Relaxed structures from a DFT study of these cases:
- N on C's site with added H near the interface of nitrided SiO2 on the polar faces of 4H-SiC
- N on C's site near the interface of nitrided SiO2 on the polar faces of 4H-SiC

They can include metastable forms and reference structures, such as a clean host or a free molecule. Learned potentials proposed many of the starting structures, and made any amorphous part.

A periodic cell (C82H3N14O62Si122, charge +1), relaxed in HSE06:
283
Lattice="11.0972 0 0 -0.4268 11.089 0 -0.4669 -0.38 26.8402" pbc="T T T"
C 7.992 0.699 0.566
C 2.033 2.059 0.735
C 3.289 7.29 0.708
C 0.206 7.943 0.697
C 10.132 2.937 0.824
C 6.339 6.515 0.767
C 1.217 5.057 0.891
N 8.375 8.786 0.918
N 5.408 9.566 0.899
N 10.547 10.968 0.927
N 5.009 1.375 0.956
N 7.098 3.606 1.002
N 4.196 4.282 1.004
N 9.25 5.821 1.038
N 2.453 10.248 0.971
Si 9.732 1.133 1.328
Si 5.028 7.853 1.302
Si 1.993 8.548 1.349
Si 10.048 9.286 1.315
Si 7.106 10.008 1.276
Si 1.58 0.323 1.378
Si 6.685 1.9 1.371
Si 3.762 2.587 1.385
Si 0.768 3.329 1.445
Si 2.948 5.516 1.445
Si 8.048 7.075 1.422
Si 4.141 10.757 1.386
Si 8.778 4.133 1.454
Si 5.845 4.776 1.456
Si -0.159 6.247 1.486
C 9.686 1.132 3.235
C 4.994 7.772 3.219
C 1.993 8.496 3.249
C 10.127 9.237 3.23
C 7.13 10.029 3.207
C 1.58 0.377 3.271
C 6.713 1.854 3.265
C 3.715 2.59 3.282
C 0.748 3.331 3.315
C 8.833 4.086 3.322
C 5.858 4.827 3.323
C 2.884 5.564 3.316
C -0.118 6.286 3.34
C 7.979 7.056 3.298
C 4.143 10.732 3.274
Si 6.277 0.139 3.893
Si 3.288 0.869 3.905
Si 0.302 1.602 3.899
Si 8.409 2.351 3.903
Si 5.429 3.088 3.91
Si 2.456 3.829 3.925
Si 10.549 4.559 3.935
Si 7.559 5.327 3.934
Si 4.585 6.062 3.917
Si 1.592 6.787 3.921
Si 9.69 7.536 3.916
Si 6.7 8.297 3.872
Si 3.71 9.004 3.875
Si 0.723 9.737 3.884
Si 8.839 10.485 3.857
C 6.274 0.136 5.8
C 3.291 0.873 5.804
C 0.303 1.604 5.797
C 8.414 2.348 5.798
C 5.434 3.092 5.801
C 2.449 3.835 5.811
C 10.551 4.567 5.817
C 7.559 5.323 5.816
C 4.582 6.062 5.806
C 1.589 6.793 5.817
C 9.688 7.536 5.805
C 6.696 8.281 5.782
C 3.711 9.003 5.789
C 0.727 9.735 5.788
C 8.836 10.478 5.766
Si 1.584 0.367 6.401
Si 9.69 1.107 6.397
Si 6.708 1.859 6.42
Si 3.73 2.603 6.413
Si 0.738 3.334 6.413
Si 8.834 4.083 6.41
Si 5.854 4.823 6.424
Si 2.879 5.563 6.418
Si -0.128 6.303 6.413
Si 7.979 7.048 6.42
Si 4.997 7.782 6.419
Si 2.009 8.516 6.424
Si 10.115 9.256 6.412
Si 7.129 9.996 6.409
Si 4.139 10.727 6.414
C 1.589 0.36 8.302
C 9.691 1.102 8.28
C 6.707 1.861 8.314
C 3.735 2.606 8.296
C 0.739 3.335 8.3
C 8.829 4.088 8.285
C 5.849 4.822 8.315
C 2.88 5.565 8.3
C -0.132 6.309 8.293
C 7.982 7.044 8.317
C 4.994 7.777 8.314
C 2.007 8.518 8.347
C 10.117 9.26 8.31
C 7.125 9.994 8.307
C 4.134 10.726 8.335
Si -0.122 -0.109 8.931
Si 7.987 0.628 8.933
Si 4.999 1.375 8.935
Si 2.04 2.084 8.884
Si 10.093 2.837 8.865
Si 7.132 3.594 8.936
Si 4.147 4.331 8.948
Si 1.166 5.097 8.889
Si 9.268 5.804 8.932
Si 6.275 6.545 8.944
Si 0.284 8.021 8.947
Si 8.409 8.77 8.938
Si 5.424 9.489 8.942
Si 2.431 10.236 8.927
Si 3.295 7.276 8.953
C 2.058 2.05 10.748
C 10.087 2.832 10.714
C 1.169 5.107 10.75
C -0.09 -0.107 10.838
C 7.992 0.631 10.831
C 4.978 1.36 10.831
C 7.136 3.597 10.83
C 9.275 5.805 10.835
C 6.274 6.547 10.841
C 8.408 8.781 10.832
C 5.393 9.484 10.843
C 4.146 4.337 10.857
C 3.278 7.291 10.861
C 0.285 8.034 10.856
N 2.425 10.232 10.861
Si 0.732 3.332 11.139
Si 9.713 1.145 11.438
Si 6.704 1.873 11.441
Si 8.867 4.063 11.44
Si 7.99 7.047 11.438
Si 1.577 0.41 11.508
Si 3.707 2.612 11.468
Si 5.867 4.824 11.483
Si 2.842 5.544 11.495
Si -0.118 6.273 11.493
Si 4.99 7.747 11.501
Si 1.977 8.476 11.487
Si 10.107 9.28 11.481
Si 7.115 10.002 11.455
Si 4.157 10.735 11.461
C 0.737 3.329 12.861
C 9.728 1.169 13.332
C 6.681 1.886 13.304
C 7.998 7.06 13.298
C 1.968 8.502 13.348
C 7.102 10.01 13.335
C 4.12 10.711 13.327
C 3.688 2.618 13.368
C 8.904 4.049 13.354
C 5.907 4.833 13.394
C 2.823 5.506 13.426
C -0.127 6.254 13.439
C 4.967 7.721 13.415
C 10.107 9.314 13.381
C 1.6 0.409 13.463
Si 6.252 0.166 13.938
Si 0.356 1.842 13.882
Si 8.405 2.357 13.924
Si 2.21 3.738 13.883
Si -0.373 4.381 13.895
Si 7.667 5.333 13.925
Si 3.683 8.981 13.924
Si 8.795 10.555 13.945
Si 3.334 0.897 13.998
Si 5.423 3.131 13.995
Si 9.674 7.584 13.959
Si 6.699 8.264 13.971
Si 4.552 5.958 14.062
Si 1.565 6.734 14.083
Si 0.71 9.743 14.064
C 0.739 3.292 15.175
H 6.71 8.264 15.45
O 7.969 5.458 15.532
O 3.473 8.955 15.537
O 3.635 0.968 15.614
O 8.381 2.184 15.558
O 8.536 10.738 15.572
N 6.286 0.412 15.674
N 5.37 3.105 15.75
O 4.544 5.669 15.694
N 9.503 7.786 15.665
N 0.733 9.435 15.797
N 1.635 6.811 15.852
Si 7.908 0.752 16.19
Si 5.047 1.468 16.29
H 0.722 3.257 16.263
Si 2.126 8.452 16.291
Si 8.995 6.327 16.432
Si 5.016 4.497 16.743
O 10.372 5.456 16.68
Si -0.621 8.788 16.693
Si 0.616 6.268 17.177
O 6.133 5.184 17.7
O 8.229 6.774 17.747
O 0.036 7.696 17.706
O 7.891 0.865 17.763
O 3.932 3.93 17.843
O 2.583 8.454 17.811
O 9.79 9.712 17.819
O 4.891 1.514 17.899
Si 6.885 6.35 18.529
O 1.159 5.668 18.6
O 5.969 7.673 18.7
O 0.278 0.669 18.833
Si 3.995 2.584 18.762
O 2.51 1.993 18.958
Si 10.017 10.484 19.221
Si 7.614 0.375 19.271
O 6.02 10.336 19.314
Si 2.462 8.865 19.356
O 2.068 10.43 19.379
Si 1.718 0.75 19.576
Si 5.533 8.837 19.743
O 8.994 -0.263 19.764
O 7.452 5.802 19.927
Si 0.685 6.378 20.029
O 3.942 8.771 19.976
O 7.417 1.721 20.134
O 10.148 6.202 20.118
O 1.423 7.843 20.073
O 4.621 2.777 20.225
O -0.376 9.835 20.565
Si 8.812 5.503 20.752
O 8.929 3.876 20.852
O 1.419 0.881 21.173
O 6.21 8.463 21.15
Si 7.917 2.699 21.335
O 1.198 5.674 21.397
Si 5.131 2.607 21.748
Si 0.21 10.695 21.836
O 6.547 3.381 21.885
O 5.448 1.073 22.178
O 8.573 6.107 22.221
O 7.621 10.411 22.16
O 8.637 1.831 22.499
Si 6.619 9.204 22.508
O 10.529 0.068 22.779
O 3.996 3.118 22.76
O 1.262 9.931 22.803
Si 8.971 0.329 23.006
Si 1.3 5.779 23.002
O 5.342 9.817 23.276
O 7.351 8.146 23.435
O 1.845 4.366 23.528
Si 7.738 6.595 23.493
O 2.345 6.916 23.464
Si 5.293 0.237 23.555
O 6.405 5.7 23.69
O -0.086 6.109 23.756
O 3.734 0.213 23.887
Si 3.192 3.663 24.037
Si 2.039 10.362 24.165
O 8.618 0.015 24.571
O 4.587 7.317 24.701
O 6.143 0.87 24.802
O 4.199 4.684 24.784
Si 5.295 5.864 24.84
O 8.647 6.531 24.807
Si 2.992 7.525 24.802
O 2.557 9.055 24.934
O 1.52 0.141 25.14
O 2.65 2.546 25.078
Si 10.131 6.047 25.109
O -0.045 2.168 25.238
O 8.281 2.362 25.375
Si 7.607 0.865 25.523
O 9.983 4.471 25.498
Si 1.434 1.66 25.692
Si 9.741 2.912 25.844
O 2.542 6.719 26.147
O -0.296 7.136 26.148
O 6.108 5.87 26.231
H 0.788 4.682 26.642

A periodic cell (C82H3N14O62Si122, net moment 1 μB), relaxed in HSE06:
283
Lattice="11.0972 0 0 -0.4268 11.089 0 -0.4669 -0.38 26.8402" pbc="T T T"
C 7.993 0.699 0.566
C 2.035 2.059 0.734
C 3.291 7.29 0.71
C 0.208 7.942 0.699
C 10.134 2.937 0.825
C 6.34 6.515 0.768
C 1.218 5.057 0.89
N 8.376 8.784 0.913
N 5.408 9.565 0.895
N 10.548 10.968 0.923
N 5.011 1.376 0.953
N 7.099 3.606 0.999
N 4.198 4.284 0.999
N 9.251 5.821 1.035
N 2.453 10.248 0.967
Si 9.734 1.131 1.334
Si 5.03 7.852 1.307
Si 10.048 9.285 1.318
Si 7.106 10.005 1.281
Si 1.581 0.322 1.385
Si 6.686 1.9 1.377
Si 3.765 2.589 1.388
Si 2.949 5.516 1.45
Si 8.049 7.075 1.426
Si 1.995 8.549 1.355
Si 4.142 10.757 1.392
Si 0.77 3.33 1.45
Si 8.779 4.134 1.46
Si 5.846 4.777 1.46
Si -0.158 6.248 1.492
C 9.687 1.131 3.234
C 4.997 7.771 3.215
C 1.994 8.496 3.248
C 10.127 9.236 3.225
C 7.131 10.028 3.205
C 1.581 0.378 3.27
C 6.714 1.854 3.264
C 3.716 2.591 3.277
C 0.75 3.332 3.314
C 8.835 4.086 3.323
C 5.859 4.827 3.323
C 2.886 5.564 3.315
C -0.117 6.287 3.341
C 7.981 7.055 3.298
C 4.144 10.732 3.273
Si 6.278 0.138 3.901
Si 3.29 0.871 3.91
Si 0.303 1.602 3.908
Si 8.411 2.35 3.909
Si 5.429 3.087 3.915
Si 2.458 3.829 3.931
Si 10.552 4.559 3.942
Si 7.56 5.327 3.939
Si 4.587 6.063 3.923
Si 1.595 6.787 3.93
Si 9.692 7.538 3.922
Si 6.7 8.297 3.877
Si 3.714 9.002 3.882
Si 0.722 9.737 3.89
Si 8.841 10.484 3.862
C 6.271 0.133 5.796
C 3.293 0.883 5.798
C 0.306 1.602 5.796
C 8.414 2.348 5.799
C 5.435 3.092 5.803
C 2.45 3.836 5.813
C 10.553 4.568 5.819
C 7.559 5.324 5.818
C 4.584 6.061 5.808
C 1.593 6.798 5.815
C 9.69 7.536 5.806
C 6.697 8.28 5.783
C 3.72 8.995 5.781
C 0.719 9.734 5.781
C 8.836 10.478 5.767
Si 1.603 0.35 6.415
Si 9.695 1.106 6.4
Si 6.705 1.854 6.422
Si 3.73 2.6 6.417
Si 0.74 3.33 6.416
Si 8.836 4.082 6.413
Si 5.854 4.821 6.429
Si 2.877 5.567 6.421
Si -0.122 6.308 6.416
Si 7.981 7.05 6.425
Si 4.997 7.783 6.422
Si 2.016 8.543 6.441
Si 10.118 9.257 6.416
Si 7.127 9.999 6.411
Si 4.114 10.72 6.429
C 1.569 0.38 8.3
C 9.687 1.102 8.281
C 6.707 1.865 8.314
C 3.734 2.602 8.302
C 0.739 3.34 8.302
C 8.83 4.087 8.288
C 5.85 4.822 8.319
C 2.883 5.561 8.303
C -0.135 6.31 8.294
C 7.981 7.044 8.32
C 4.992 7.779 8.319
C 2.001 8.488 8.344
C 10.122 9.261 8.316
C 7.13 9.992 8.308
C 4.164 10.733 8.331
Si 2.436 10.233 8.777
Si -0.119 -0.1 8.937
Si 7.982 0.627 8.931
Si 5.005 1.366 8.94
Si 2.033 2.082 8.891
Si 10.096 2.834 8.865
Si 7.133 3.593 8.933
Si 4.146 4.328 8.947
Si 1.167 5.103 8.888
Si 9.269 5.804 8.93
Si 6.272 6.547 8.946
Si 8.413 8.772 8.937
Si 5.426 9.498 8.948
Si 3.287 7.275 8.96
Si 0.292 8.016 8.952
C 10.087 2.832 10.716
C -0.091 -0.108 10.845
C 7.99 0.631 10.832
C 4.974 1.359 10.838
C 2.058 2.049 10.755
C 7.135 3.595 10.832
C 1.169 5.108 10.752
C 9.275 5.805 10.836
C 6.274 6.546 10.845
C 8.406 8.782 10.835
C 4.145 4.337 10.861
C 3.278 7.295 10.869
C 0.285 8.036 10.864
C 5.389 9.485 10.851
N 2.42 10.232 10.909
Si 0.734 3.33 11.138
Si 9.714 1.143 11.436
Si 6.699 1.869 11.439
Si 8.867 4.063 11.436
Si 7.989 7.048 11.436
Si 1.591 0.395 11.505
Si 3.705 2.611 11.469
Si 5.866 4.823 11.481
Si 2.841 5.549 11.493
Si -0.116 6.278 11.489
Si 4.988 7.749 11.502
Si 1.981 8.499 11.486
Si 10.107 9.281 11.481
Si 7.11 10.003 11.453
Si 4.134 10.728 11.458
C 0.736 3.329 12.863
C 9.727 1.17 13.334
C 6.68 1.886 13.307
C 7.998 7.06 13.301
C 7.102 10.01 13.338
C 4.122 10.712 13.337
C 3.687 2.618 13.375
C 8.903 4.05 13.355
C 5.906 4.833 13.397
C 2.823 5.507 13.43
C -0.128 6.254 13.442
C 4.967 7.721 13.423
C 1.966 8.498 13.36
C 10.106 9.315 13.388
C 1.596 0.413 13.477
Si 6.25 0.165 13.937
Si 0.356 1.842 13.884
Si 8.405 2.358 13.921
Si 2.209 3.739 13.884
Si -0.374 4.382 13.891
Si 7.666 5.333 13.923
Si 3.682 8.982 13.928
Si 8.796 10.556 13.944
Si 3.332 0.896 14.002
Si 5.422 3.131 13.993
Si 9.675 7.584 13.957
Si 6.699 8.265 13.971
Si 4.551 5.96 14.06
Si 1.564 6.735 14.081
Si 0.711 9.745 14.066
C 0.733 3.297 15.177
O 7.965 5.457 15.534
H 6.716 8.264 15.45
O 3.478 8.95 15.546
O 3.635 0.97 15.622
O 8.381 2.188 15.559
O 8.539 10.739 15.576
N 6.288 0.412 15.678
O 4.545 5.67 15.698
N 9.506 7.782 15.668
N 5.372 3.104 15.753
N 0.733 9.434 15.807
N 1.631 6.807 15.858
Si 7.91 0.755 16.185
Si 5.05 1.468 16.288
H 0.715 3.265 16.264
Si 2.126 8.448 16.287
Si 8.993 6.325 16.43
Si 5.015 4.495 16.738
O 10.366 5.453 16.694
Si -0.62 8.783 16.694
Si 0.612 6.268 17.178
O 6.129 5.18 17.707
O 8.226 6.773 17.748
O 0.031 7.693 17.716
O 7.897 0.868 17.762
O 3.931 3.93 17.845
O 2.58 8.447 17.812
O 9.785 9.706 17.823
O 4.895 1.514 17.902
Si 6.883 6.348 18.525
O 1.157 5.667 18.604
O 5.966 7.672 18.7
O 0.278 0.667 18.831
Si 3.997 2.583 18.757
O 2.511 1.991 18.957
Si 10.015 10.482 19.218
Si 7.616 0.378 19.265
O 6.024 10.336 19.311
Si 2.462 8.863 19.353
O 2.067 10.428 19.38
Si 1.718 0.748 19.572
Si 5.532 8.838 19.74
O 8.995 -0.256 19.766
O 7.448 5.806 19.928
Si 0.682 6.38 20.027
O 3.942 8.775 19.976
O 7.412 1.721 20.132
O 10.145 6.204 20.12
O 1.424 7.843 20.079
O 4.617 2.775 20.225
O -0.378 9.836 20.565
O 8.925 3.876 20.848
Si 8.809 5.504 20.751
O 6.21 8.465 21.148
O 1.416 0.883 21.169
Si 7.914 2.699 21.332
O 1.192 5.675 21.397
Si 5.128 2.605 21.746
Si 0.209 10.698 21.834
O 6.544 3.381 21.882
O 5.45 1.073 22.178
O 8.571 6.102 22.222
O 7.623 10.41 22.16
O 8.635 1.831 22.496
Si 6.62 9.204 22.507
O 10.527 0.071 22.777
O 3.993 3.115 22.758
O 1.262 9.935 22.8
Si 8.969 0.331 23.008
Si 1.295 5.779 23.004
O 5.344 9.817 23.274
O 7.352 8.144 23.43
O 1.844 4.365 23.523
Si 7.738 6.593 23.495
O 2.339 6.917 23.463
Si 5.296 0.238 23.556
O 6.404 5.699 23.689
O -0.09 6.106 23.757
O 3.735 0.214 23.882
Si 3.189 3.661 24.037
Si 2.039 10.365 24.164
O 8.616 0.013 24.57
O 4.585 7.316 24.684
O 6.146 0.87 24.8
O 4.198 4.684 24.777
Si 5.294 5.864 24.84
O 8.648 6.531 24.807
Si 2.991 7.525 24.801
O 2.559 9.056 24.926
O 1.519 0.143 25.134
O 2.647 2.544 25.073
Si 10.131 6.045 25.116
O -0.044 2.168 25.236
O 8.284 2.358 25.371
Si 7.609 0.862 25.532
O 9.98 4.468 25.492
Si 1.433 1.66 25.699
Si 9.742 2.91 25.851
O 2.548 6.72 26.144
O -0.295 7.136 26.146
O 6.105 5.873 26.227
H 0.79 4.683 26.642

A periodic cell (C82H3N14O62Si122, charge -1), relaxed in HSE06:
283
Lattice="11.0972 0 0 -0.4268 11.089 0 -0.4669 -0.38 26.8402" pbc="T T T"
C 7.991 0.701 0.561
C 2.034 2.063 0.727
C 3.291 7.293 0.701
C 0.207 7.945 0.693
C 10.133 2.939 0.821
C 6.341 6.517 0.759
N 5.011 1.381 0.939
C 1.217 5.061 0.883
N 8.371 8.784 0.898
N 5.408 9.565 0.88
N 10.544 10.97 0.911
N 7.101 3.609 0.991
N 4.2 4.291 0.983
N 9.251 5.823 1.027
N 2.452 10.25 0.951
Si 9.733 1.131 1.334
Si 5.032 7.852 1.299
Si 1.994 8.551 1.349
Si 10.043 9.286 1.311
Si 7.104 10.003 1.279
Si 1.579 0.324 1.38
Si 6.684 1.904 1.376
Si 3.767 2.596 1.38
Si 0.77 3.334 1.449
Si 2.95 5.519 1.446
Si 8.048 7.076 1.424
Si 4.142 10.759 1.384
Si 8.779 4.137 1.461
Si 5.846 4.779 1.457
Si -0.158 6.251 1.492
C 9.684 1.132 3.228
C 5.002 7.767 3.196
C 1.993 8.497 3.233
C 10.12 9.236 3.208
C 7.13 10.028 3.196
C 1.579 0.381 3.256
C 6.713 1.856 3.257
C 3.717 2.6 3.26
C 0.75 3.336 3.308
C 8.836 4.087 3.321
C 5.86 4.829 3.317
C 2.887 5.567 3.307
C -0.117 6.289 3.335
C 7.981 7.056 3.293
C 4.144 10.734 3.257
Si 6.276 0.139 3.9
Si 3.29 0.879 3.895
Si 0.302 1.606 3.906
Si 8.409 2.35 3.911
Si 5.428 3.089 3.913
Si 2.458 3.833 3.929
Si 10.553 4.562 3.944
Si 7.56 5.328 3.94
Si 4.587 6.065 3.92
Si 1.595 6.791 3.932
Si 9.692 7.54 3.92
Si 6.699 8.297 3.874
Si 3.719 8.999 3.864
Si 0.714 9.737 3.875
Si 8.838 10.485 3.861
C 3.743 8.975 5.737
C 0.691 9.73 5.743
C 6.263 0.132 5.783
C 3.296 0.91 5.761
C 0.305 1.604 5.78
C 8.412 2.348 5.8
C 5.436 3.094 5.8
C 2.45 3.843 5.811
C 10.554 4.572 5.82
C 7.56 5.324 5.817
C 4.586 6.059 5.804
C 1.595 6.811 5.804
C 9.688 7.535 5.804
C 6.701 8.279 5.78
C 8.83 10.478 5.765
Si 1.627 0.327 6.405
Si 9.702 1.107 6.398
Si 6.699 1.844 6.421
Si 3.728 2.602 6.412
Si 0.741 3.324 6.414
Si 8.838 4.081 6.414
Si 5.853 4.821 6.429
Si 2.87 5.58 6.42
Si -0.11 6.316 6.416
Si 7.983 7.051 6.425
Si 4.997 7.783 6.415
Si 2.032 8.599 6.439
Si 10.117 9.26 6.41
Si 7.115 10.005 6.409
Si 4.067 10.705 6.424
C 1.531 0.416 8.284
C 9.685 1.101 8.284
C 6.706 1.866 8.317
C 3.734 2.597 8.301
C 0.74 3.342 8.305
C 8.829 4.088 8.29
C 5.849 4.822 8.321
C 2.884 5.559 8.306
C -0.137 6.311 8.298
C 7.981 7.045 8.322
C 4.989 7.781 8.319
C 1.989 8.437 8.342
C 10.126 9.261 8.316
C 7.131 9.99 8.311
Si 2.439 10.229 8.3
C 4.216 10.748 8.323
Si -0.113 -0.101 8.943
Si 7.982 0.627 8.931
Si 5.001 1.36 8.949
Si 2.033 2.074 8.898
Si 10.098 2.833 8.865
Si 7.132 3.591 8.934
Si 4.142 4.323 8.948
Si 1.166 5.102 8.889
Si 9.27 5.805 8.931
Si 6.269 6.55 8.946
Si 8.417 8.775 8.939
Si 3.283 7.278 8.968
Si 0.298 8.019 8.962
Si 5.422 9.5 8.956
C 10.089 2.83 10.72
C 7.991 0.63 10.838
C 2.06 2.038 10.766
C 7.134 3.592 10.836
C 1.169 5.104 10.757
C 9.276 5.805 10.839
C 6.274 6.546 10.849
C 8.405 8.782 10.841
C -0.084 -0.11 10.857
C 4.97 1.35 10.853
C 4.144 4.335 10.866
C 3.275 7.3 10.883
C 0.29 8.039 10.88
C 5.382 9.486 10.865
Si 0.74 3.321 11.144
N 2.416 10.227 11.119
Si 9.72 1.138 11.438
Si 6.694 1.862 11.444
Si 8.868 4.061 11.434
Si 7.99 7.048 11.436
Si 1.613 0.368 11.529
Si 3.704 2.604 11.474
Si 5.864 4.821 11.48
Si 2.841 5.554 11.495
Si -0.112 6.281 11.491
Si 4.985 7.751 11.506
Si 1.989 8.53 11.516
Si 10.111 9.281 11.486
Si 7.104 10.002 11.458
Si 4.099 10.716 11.488
C 0.737 3.325 12.871
C 9.728 1.171 13.34
C 6.683 1.884 13.317
C 8 7.059 13.306
C 7.108 10.01 13.349
C 3.687 2.615 13.388
C 8.904 4.05 13.356
C 5.906 4.831 13.4
C 2.823 5.503 13.438
C -0.128 6.251 13.449
C 4.97 7.72 13.432
C 1.965 8.478 13.402
C 10.11 9.313 13.401
C 4.139 10.713 13.38
C 1.587 0.421 13.521
Si 0.357 1.842 13.9
Si 8.408 2.358 13.922
Si 2.209 3.737 13.889
Si -0.373 4.381 13.891
Si 7.667 5.331 13.922
Si 3.685 8.981 13.95
Si 8.802 10.556 13.948
Si 6.256 0.162 13.954
Si 3.333 0.891 14.025
Si 5.423 3.128 13.994
Si 9.678 7.581 13.96
Si 6.702 8.264 13.974
Si 4.552 5.96 14.06
Si 1.564 6.728 14.094
Si 0.715 9.744 14.085
C 0.728 3.307 15.184
O 7.961 5.452 15.538
H 6.725 8.26 15.455
O 3.642 0.977 15.649
O 8.392 2.196 15.565
O 3.487 8.933 15.575
O 8.551 10.744 15.586
N 6.305 0.417 15.699
O 4.55 5.673 15.704
N 9.512 7.771 15.677
N 5.381 3.107 15.76
N 0.734 9.425 15.833
N 1.626 6.79 15.877
Si 7.926 0.763 16.19
Si 5.063 1.472 16.297
H 0.707 3.283 16.272
Si 2.126 8.431 16.296
Si 8.99 6.318 16.432
Si 5.014 4.495 16.736
O 10.356 5.441 16.719
Si -0.619 8.77 16.705
Si 0.605 6.257 17.189
O 6.121 5.175 17.72
O 0.023 7.68 17.738
O 7.923 0.877 17.771
O 3.926 3.931 17.845
O 8.22 6.77 17.75
O 2.575 8.427 17.827
O 9.776 9.691 17.836
O 4.913 1.521 17.915
Si 6.878 6.347 18.525
O 1.155 5.658 18.618
O 5.962 7.672 18.703
O 0.282 0.657 18.827
Si 4 2.585 18.756
O 2.518 1.984 18.959
Si 10.014 10.477 19.22
Si 7.624 0.382 19.266
O 6.033 10.337 19.31
Si 2.463 8.856 19.36
O 2.069 10.422 19.389
Si 1.72 0.743 19.569
Si 5.535 8.841 19.739
O 9.001 -0.248 19.78
O 7.443 5.809 19.933
Si 0.679 6.379 20.032
O 3.946 8.78 19.983
O 7.41 1.722 20.136
O 10.14 6.209 20.127
O 1.429 7.838 20.097
O 4.614 2.786 20.228
O -0.378 9.831 20.568
Si 8.805 5.508 20.752
O 8.921 3.88 20.851
O 6.215 8.467 21.146
O 1.412 0.884 21.166
Si 7.912 2.701 21.335
O 1.184 5.666 21.4
Si 5.125 2.607 21.746
Si 0.208 10.698 21.833
O 6.542 3.381 21.887
O 5.447 1.074 22.173
O 8.569 6.107 22.223
O 7.62 10.414 22.162
O 8.637 1.833 22.496
Si 6.619 9.207 22.506
O 10.526 0.071 22.776
O 3.988 3.115 22.755
O 1.263 9.937 22.796
Si 8.968 0.333 23.011
Si 1.288 5.779 23.005
O 5.339 9.818 23.267
O 7.351 8.147 23.43
O 1.841 4.367 23.525
Si 7.735 6.595 23.496
O 2.332 6.92 23.456
Si 5.296 0.24 23.553
O 6.401 5.701 23.679
O -0.097 6.106 23.754
O 3.735 0.217 23.876
Si 3.186 3.661 24.037
Si 2.038 10.369 24.162
O 8.615 0.012 24.571
O 4.583 7.315 24.665
O 6.15 0.871 24.791
O 4.199 4.684 24.768
Si 5.293 5.866 24.834
O 8.644 6.531 24.806
Si 2.99 7.525 24.794
O 2.563 9.058 24.916
O 1.515 0.147 25.123
O 2.645 2.541 25.065
Si 10.127 6.043 25.118
O -0.047 2.169 25.228
O 8.284 2.357 25.363
Si 7.608 0.862 25.537
O 9.975 4.465 25.481
Si 1.428 1.661 25.699
Si 9.74 2.909 25.851
O 2.55 6.719 26.133
O -0.295 7.138 26.138
O 6.106 5.877 26.216
H 0.79 4.687 26.635
